DFT results

Compound & Space group & System & Theory & Volume per atom [Å³/atom] \\
\hline
Ba$_6$Pt$_3$Au & No. 11 & - & DFT (r2SCAN) & 37.6 \\
TlMgAsO$_4$·6H$_2$O & No. 31 & - & r2SCAN+rVV10 & 9.6 \\
AgSb$_2$S$_3$Cl & No. 11 & - & DFT (r2SCAN) & 23.0 \\
Hg12Be3Se15S & P1 & no spin & r2SCAN+rVV10 & 25.8 \\